Calculated properties

formula  symmetry  case  functional  result
monoclinic Li2ZnSnS4  Pc, #7  electron carriers  HSE06 + spin-orbit coupling  peak thermoelectric power factor per relaxation time at 300 K 7.4 ×10¹⁰ W/(m K² s); peak thermoelectric power factor per relaxation time at 600 K 18 ×10¹⁰ W/(m K² s); peak thermoelectric power factor per relaxation time at 900 K 26 ×10¹⁰ W/(m K² s)
MnSc2ZrS6  R3  at 600 K  r2SCAN meta-GGA  median mean free path of heat carriers 13 nm; thermal-conductivity-weighted median phonon group velocity 2.8 km/s; κ-weighted median phonon relaxation time 3.7 ps